DFT results

## Mg3LaPr2Ag3 [Amm2]
DFT (PBEsol) results
electronic density of states near the Fermi level (within about 0.2 eV): 2.307 states/eV per atom
near-E_F spin polarization: 63.25 %
maximum spin magnetic moment on a single atom: 2.148 μ_B

## Rh5TlAl4 intermetallic [P4/mmm, no. 123], +2.4% shear, axes [100] and [001]
HSE06 hybrid DFT results
electronic density of states near the Fermi level (within about 0.2 eV): 0.209 states/eV per atom
ΔE vs. the undeformed cell: 1.356 meV/atom
shearing stress: 1.316 GPa

## hafnium zirconium boride HfZrB4 [P6/mmm, no. 191]
BLYP results
electronic density of states near the Fermi level (within about 0.2 eV): 0.105 states/eV per atom

## U2NiCdSn2 intermetallic [P-6m2, no. 187]
r2SCAN meta-GGA results
electronic density of states near the Fermi level (within about 0.2 eV): 0.892 states/eV per atom
near-E_F spin polarization: 39.73 %
maximum spin magnetic moment on a single atom: 2.832 μ_B

## V3CAs [Cmcm, no. 63]
HSE06 hybrid DFT results
electronic density of states near the Fermi level (within about 0.2 eV): 0.493 states/eV per atom

## Ni2MnGa intermetallic [I4/mmm, no. 139], pressurized to 5 GPa
DFT (PBEsol) results
remark: doubtful: the average over energy may be far from the value at the Fermi level itself, and can even change the other way
electronic density of states near the Fermi level (within about 0.2 eV): 0.457 states/eV per atom
near-E_F spin polarization: 3.99 %

## Ti2MnIr2PdAl2 [P-4m2], +2.4% biaxial strain in the (001) plane, other dimensions held
optB88-vdW results
electronic density of states near the Fermi level (within about 0.2 eV): 0.368 states/eV per atom

## Al4SnC2Se [P-6m2, no. 187]
DFT-LDA results
electronic density of states near the Fermi level (within about 0.2 eV): 0.152 states/eV per atom

## TiTa intermetallic [Pmmn, no. 59]
MS1 results
electronic density of states near the Fermi level (within about 0.2 eV): 1.351 states/eV per atom

## Ta3TeSe5 [Cm, no. 8]
rVV10 results
remark: doubtful
electronic density of states near the Fermi level (within about 0.2 eV): 0.410 states/eV per atom

## In4NAs2Sb [R3m, no. 160], ε_[0001] = -1%, uniaxial
optB88-vdW results
electronic density of states near the Fermi level (within about 0.2 eV): 0.118 states/eV per atom

## barium iridium fluoride BaIrF6 [R-3m, no. 166], ε_[11-20] = -3%, uniaxial
DFT (PBEsol) results
electronic density of states near the Fermi level (within about 0.2 eV): 0.920 states/eV per atom
near-E_F spin polarization: -97.85 %
maximum spin magnetic moment on a single atom: 0.687 μ_B
ΔE vs. the undeformed cell: 2.650 meV/atom
uniaxial stress (+ tensile, − compressive): -1.665 GPa

## lutetium indium oxide Lu6In2O [Fm-3m, no. 225], under biaxial strain of -1% in the (001) plane
r2SCAN meta-GGA results
electronic density of states near the Fermi level (within about 0.2 eV): 0.892 states/eV per atom
ΔE vs. the undeformed cell: 2.142 meV/atom
mean biaxial stress (tension positive): -1.342 GPa

## NbRu4Al3 [Cmmm]
DFT-LDA results
electronic density of states near the Fermi level (within about 0.2 eV): 0.487 states/eV per atom

## Mg3Ni2PdGa3 intermetallic [P-6, no. 174], ε_[11-20] = -1%, uniaxial
r2SCAN meta-GGA results
electronic density of states near the Fermi level (within about 0.2 eV): 0.424 states/eV per atom
uniaxial stress (+ tensile, − compressive): -1.092 GPa

## hafnium tantalum niobium nitride HfTaNbN3 [P3m1, no. 156]
DFT-LDA results
electronic density of states near the Fermi level (within about 0.2 eV): 0.414 states/eV per atom

## Rh [R-3m, no. 166], pressurized to 3 GPa
TASK results
electronic density of states near the Fermi level (within about 0.2 eV): 1.427 states/eV per atom
average v_F: 4.308 10⁵ m/s

## Nb3MoCo3Al intermetallic [P-6m2, no. 187]
DFT (PBEsol) results
electronic density of states near the Fermi level (within about 0.2 eV): 0.823 states/eV per atom

## moncheite (PtTe2), under biaxial strain of -2% in the (0001) plane
r2SCAN meta-GGA results
electronic density of states near the Fermi level (within about 0.2 eV): 0.342 states/eV per atom
average v_F: 4.655 10⁵ m/s
ΔE vs. the undeformed cell: 9.014 meV/atom
mean biaxial stress (tension positive): -2.672 GPa

## Pu2Pt2Pb intermetallic [P4/mbm, no. 127]
DFT-LDA results
electronic density of states near the Fermi level (within about 0.2 eV): 3.106 states/eV per atom
near-E_F spin polarization: 86.40 %
maximum spin magnetic moment on a single atom: 4.648 μ_B

## PdNiCuIn [Pmmm]
r2SCAN meta-GGA results
electronic density of states near the Fermi level (within about 0.2 eV): 0.300 states/eV per atom
average v_F: 5.101 10⁵ m/s

## titanium selenide Ti2Se [P6_3/mmc, no. 194], fixed Hf2Se cell
DFT (PBEsol) results
electronic density of states near the Fermi level (within about 0.2 eV): 0.822 states/eV per atom
isotropic shear modulus μ (Hill approximation): 48.59 GPa
Young's modulus (Voigt–Reuss–Hill average): 110.6 GPa
C11: 105.0 GPa
C12: 18.71 GPa
C13: 17.36 GPa

## LaZn3Al [I4mm], +0.8% uniaxial strain along [110]
HLE17 results
electronic density of states near the Fermi level (within about 0.2 eV): 0.658 states/eV per atom

## Ni2Nb2Si3Ge [P4mm, no. 99]
DFT (PBEsol) results
electronic density of states near the Fermi level (within about 0.2 eV): 0.632 states/eV per atom